MnRh6Pt (P4/mmm) by DFT (r2SCAN) => shear modulus 130 GPa, Young's modulus 333 GPa, Poisson ratio 0.28, density 12.9 g/cm³, hydrostatic bulk modulus 248 GPa, universal anisotropy index 0.47
HfZrN2 (P4/mmm) by DFT (r2SCAN) => shear modulus 163 GPa, Young's modulus 409 GPa, Poisson ratio 0.25, density 10.5 g/cm³, hydrostatic bulk modulus 273 GPa, universal anisotropy index 0.43
frankdicksonite (barium fluoride) by DFT (r2SCAN) => shear modulus 25.6 GPa, Young's modulus 67.5 GPa, Poisson ratio 0.32, density 4.90 g/cm³, hydrostatic bulk modulus 61.1 GPa, universal anisotropy index 0.00; vs measured: shear modulus 25.1 GPa (fluorite), Young's modulus 65.4 GPa (298 K, Hill average of single-crystal elastic constants), Poisson's ratio 0.309 (298 K, Hill average of single-crystal elastic constants), density 4.89 g/cm³ (fluorite, single crystal), bulk modulus 57.8 GPa (frankdicksonite, single crystal, 298 K, adiabatic)
Cr2Ti3Sb(PO4)6 (P1) by r2SCAN+U => shear modulus 40.5 GPa, Young's modulus 105 GPa, Poisson ratio 0.29, density 3.38 g/cm³, hydrostatic bulk modulus 80.4 GPa, universal anisotropy index 0.52